Simulation summary

Within r2SCAN on r2SCAN+rVV10 geometries, a Sn atom (in C6H18N3Sn; bonded to 3 N, and to Co and 2 Si of the surface) of reacted Sn(NMe2)4 (split into C6H18N3Sn (on Co and Si) and C2H6N (on Si)) on uncovered (111) face of CoSi2 with a terminal silicon–cobalt–silicon trilayer (coverage 0.91 × 10¹⁴ cm⁻²) (remark: other products may be lower) is found to have a ground-state q_Bader(Sn) of 1.37 e, a Bader charge on core-ionised Sn, counting the hole's positive charge of 1.34 e and a gain in QTAIM electron population of the adsorbate due to the core hole (exaggerates the charge transfer) of 0.93.

one Sn atom on free-standing monolayer h-BN with a four-atom hole (one B and its three neighbours) (where it lands) was studied in r2SCAN+rVV10, where its Bader effective charge of Sn, positive for electron loss equals 0.36 e, its local magnetic moment on the Sn atom from Hirshfeld partitioning equals 0.92 Bohr magnetons, its total spin moment of the cell equals 2 Bohr magnetons and its r_min(Sn–B) equals 2.95 Å.

Within r²SCAN, an Sn atom dissolved interstitially in amorphous Ti42Si8N50 (initially placed in the largest voids and relaxed, averaged over sites) (remark: a learned potential made the glass) is found to have a Sn Bader charge at the local minimum of 0.09 e, a QTAIM atomic volume of Sn at the equilibrium position of 25.2 Å³, a magnetic moment of Sn at rest of 0.0 Bohr magnetons and a d_NN of Sn at its relaxed site of 2.39 Å.

H_i–Sn_Ga in alpha-GaN (charge 0, atom: Sn with 1 H at 1.82 Å and 4 N at 2.08 to 2.11 Å, part of the defect) was studied in r²SCAN, where its Sn Bader charge q (ground state) equals 2.01 e.

Within r²SCAN, Sb_Sn–Ga_Sn in rutile SnO2 (space group P42/mnm) (net charge 0 e) is found to have a net Bader charge of one tin atom located 4.8 Å from the centre of the defect of 2.58 e.

Within r2SCAN+rVV10, single Sn atom on freestanding 1T-PtSe2 monolayer with one Se vacancy in the top Se layer (adatom arriving from the upper side, at its relaxed position) is found to have a Bader effective charge of Sn, positive for electron loss of 0.80 e, a local magnetic moment on the Sn atom from Hirshfeld partitioning of 0.14 Bohr magnetons, a total spin moment of the cell of 2 Bohr magnetons and a r_min(Sn–Pt) of 2.74 Å.

Within r2SCAN+rVV10, a single Sn atom on free-standing graphene with a three-atom vacancy (adsorbed state, relaxed) is found to have a Bader effective charge of Sn, positive for electron loss of 1.03 e, a local magnetic moment on the Sn atom from Hirshfeld partitioning of 0.00 Bohr magnetons, a total spin moment of the cell of 0 Bohr magnetons and a r_min(Sn–C) of 2.12 Å.

Within r²SCAN, Sn on B's site at the intrinsic stacking fault on (111) in BN (space group F-43m) (charge +1) is found to have a net atomic charge of Sn from Bader analysis, site nearest the fault plane of 2.25 e, a d_NN(Sn), site closest to fault plane of 1.893 Å, a tin Bader net charge away from the fault (bulk-like site) of 2.23 e and a Sn nearest-neighbour distance far from the fault plane of 1.885 Å.

Within r²SCAN, Sn on Si's site next to interstitial O in alpha-quartz SiO2 (space group P3221) (charge 0, atom: Sn with 5 O at 1.92 to 2.39 Å, part of the defect) is found to have a Sn Bader charge q (ground state) of 2.52 e.

Cleavage along a (100) plane doped with Sn at Cu sites in Cu (space group Fm-3m) (Γ_Sn = 3.92 nm⁻² (1 per 4 primitive 2D cells), cell charge q = 0, cleavage between atomic planes spaced by 1.79 Å, pre-cleavage state with Sn in the host) was studied in r²SCAN, where its QTAIM atomic charge q(Sn) equals 0.37 e, its shortest tin-copper distance equals 2.527 Å and its elongation along the sheet normal equals 0.39 Å.

Sn diffusion by exchange with a vacancy in Al2Cu (space group I4/mcm) (substituting for Al, as a complex with a vacant Al site) was studied in r²SCAN, where its Bader charge of Sn in the lowest-energy configuration equals -0.22 e, its μ(Sn) in the lowest-energy state equals 0.0 Bohr magnetons, its ground-state relaxation volume equals 4.7 Å³, its closest Sn-Cu contact in the lowest-energy structure equals 2.60 Å and its closest Sn-Al contact in the lowest-energy structure equals 2.81 Å.

Within r2SCAN (VASP), Sn on Ga's site at the antiphase boundary on (110) in GaSb (space group F-43m) (charge +1) is found to have a net atomic charge of Sn from Bader analysis, site nearest the fault plane of 0.3 e, a d_min(Sn–Ga) at the site closest to the fault plane of 2.634 Å, a Sn off-site displacement (site nearest the fault plane) of 0.02 Å, a tin Bader net charge away from the fault (bulk-like site) of 0.4 e, a minimum Sn–Sb distance far from the fault plane of 2.813 Å and a distance of the Sn atom from its ideal site in the bulk-like region far from the fault of 0.01 Å.

Sn on In's site at the antiphase boundary on (110) in InP (space group F-43m) (after sliding sideways from the ideal structure, charge +1) was studied in r²SCAN, where its net atomic charge of Sn from Bader analysis, site nearest the fault plane equals 0.69 e, its d_NN(Sn), site closest to fault plane equals 2.535 Å, its tin Bader net charge away from the fault (bulk-like site) equals 1.06 e and its Sn nearest-neighbour distance far from the fault plane equals 2.542 Å.

Within r²SCAN, a vacancy of O next to a vacancy of O in alpha-SnO (space group P4/nmm) (charge 0) (remark: the vacancy's electrons may be shared out unevenly) is found to have a mean Bader charge per atom for 2 Sn atoms lying 1.6 Å from the defect center of 0.48 e, a net Bader charge of one oxygen atom located 2.9 Å from the centre of the defect of -1.31 e, a mean Bader charge per atom for 3 O atoms lying 3.0 Å from the defect center of -1.31 e, a mean Bader charge per atom for 4 Sn atoms lying 3.2 Å from the defect center of 1.08 e, a mean Bader charge per atom for 2 O atoms lying 4.0 Å from the defect center of -1.32 e and a mean Bader charge per atom for 2 O atoms lying 4.8 Å from the defect center of -1.31 e.

Within r²SCAN, an extra Sn atom in amorphous Ru50Ta50 (relaxed from the largest voids, mean over sites) (remark: a learned potential made the glass) is found to have an electrons lost by Sn at the lowest-barrier hop's transition state (Bader analysis) of -0.03 e, a QTAIM atomic volume of Sn at the saddle point of the hop with the smallest migration barrier of 18.8 Å³, a magnetic moment of Sn at the easiest hop's saddle of 0.0 Bohr magnetons and a minimum Sn–neighbour separation at the saddle point of the most facile hop of 2.57 Å.

N_i–Sn_Hf in monoclinic HfO2 (space group P21/c) (charge +3, atom: Sn with 6 O at 1.96 to 2.34 Å and 1 N at 2.29 Å, part of the defect) was studied in r²SCAN, where its Sn Bader charge q (ground state) equals 2.50 e.

Within r²SCAN, Sn on Zn's site next to Sn on Zn's site in wurtzite ZnO (space group P63mc) (charge +2, atom: Sn with 4 O at 2.02 to 2.15 Å, part of the defect) is found to have a Sn Bader charge q (ground state) of 1.90 e.

Within r²SCAN, Sn_Ta substitutional defect in amorphous Ru37Ta37N26 (averaged over sites) (remark: a learned potential made the glass) is found to have a Bader effective charge of Sn, positive for electron loss of 0.61 e, a Bader volume of Sn of 16.8 Å³, a local magnetic moment of Sn of 0.0 Bohr magnetons and a distance from Sn to its nearest neighbor of 2.34 Å.

one Sn atom on free-standing monolayer 1H-WSe2 with one W vacancy (where it lands from below) was studied in r2SCAN+rVV10, where its Bader effective charge of Sn, positive for electron loss equals 0.87 e, its local magnetic moment on the Sn atom from Hirshfeld partitioning equals 0.05 Bohr magnetons, its total spin moment of the cell equals 2 Bohr magnetons and its r_min(Sn–Se) equals 2.61 Å.

Within r2SCAN (VASP), Sn_Ag at the ISF on the (111) plane in Ag (space group Fm-3m) is found to have a net atomic charge of Sn from Bader analysis, site nearest the fault plane of 0.3 e, a d_min(Sn–Ag) at the site closest to the fault plane of 2.936 Å, a Sn off-site displacement (site nearest the fault plane) of 0.00 Å, a tin Bader net charge away from the fault (bulk-like site) of 0.3 e, a minimum Sn–Ag distance far from the fault plane of 2.935 Å and a distance of the Sn atom from its ideal site in the bulk-like region far from the fault of 0.00 Å.

Sn diffusion by exchange with a vacancy in Al3Ti (space group I4/mmm) (substituting for Al, as a complex with a vacant Al site) was studied in r²SCAN, where its Bader charge of Sn in the lowest-energy configuration equals -1.49 e, its μ(Sn) in the lowest-energy state equals 0.0 Bohr magnetons, its ground-state relaxation volume equals 4.2 Å³, its closest Sn-Al contact in the lowest-energy structure equals 2.75 Å and its closest Sn-Ti contact in the lowest-energy structure equals 2.86 Å.

The point defect Sn_Mo in MoSi2 (space group I4/mmm) was studied in r²SCAN, where its QTAIM atomic charge q(Sn) equals 0.40 e, its magnetic moment on the Sn atom equals 0.0 Bohr magnetons, its trace of the relaxation volume tensor equals 11.5 Å³, its shortest tin-silicon distance equals 2.74 Å and its shortest tin-molybdenum distance equals 3.18 Å.

single Sn atom on freestanding 1T-HfSe2 monolayer with one Se vacancy in the top Se layer (as-landed position, atom supplied from below) was studied in r2SCAN+rVV10, where its Bader effective charge of Sn, positive for electron loss equals 0.69 e, its r_min(Sn–Se) equals 2.71 Å and its r_min(Sn–Hf) equals 3.05 Å.

Within r2SCAN+rVV10, single Sn atom on freestanding 1T-ZrS2 monolayer with one S vacancy in the top S layer (as-landed position, atom supplied from below) is found to have a Bader effective charge of Sn, positive for electron loss of 1.07 e, a r_min(Sn–S) of 2.60 Å and a r_min(Sn–Zr) of 3.27 Å.